r2SCAN run on tetragonal Li3CdSc8Ni4 (I4/mmm) finished: calculated E_gap = 0.00 eV
evGW@r²SCAN run on monoclinic In2Al3N5 (C2/m), +2% biaxial strain in the (001) plane finished: calculated E_gap = 3.18 eV
HSE06 run on CaZnSi (P63/mmc), -2.25% biaxial strain in the (0001) plane, other dimensions held finished: calculated E_gap = 0.00 eV
mBJ run on monoclinic CaV2O6 (C2/m), -2.4% biaxial strain in the (001) plane finished: calculated E_gap = 3.67 eV
WC run on tetragonal Ba3Bi2O7 (I4/mmm), +2% biaxial strain in the (001) plane finished: calculated E_gap = 0.00 eV
HSE06+D3(BJ) run on Ga3AlSe3S (P3m1), at 3 GPa finished: calculated E_gap = 1.51 eV
r2SCAN run on Co13Fe3 (Amm2) finished: calculated E_gap = 0.00 eV
HISS run on monoclinic Mg2VO3 (C2/m) finished: calculated E_gap = 4.20 eV
HSE06 run on tetragonal La3AgN3 (P4/mmm) finished: calculated E_gap = 0.00 eV
r2SCAN run on tetragonal Co2Pd2Pt (I4mm), on the lattice of Co2Pd2Ni finished: calculated E_gap = 0.00 eV
r2SCAN run on MoMnIrGe (F-43m) (remark: doubtful) finished: calculated E_gap = 0.00 eV
r2SCAN run on monoclinic BaSn2O3 (C2/c) finished: calculated E_gap = 1.37 eV